DFT results

Q: What does DFT-r2SCAN give for As3 Sc4 Te1 [Cmmm, No. 65]?
A: The volume is 21.7 A^3/atom.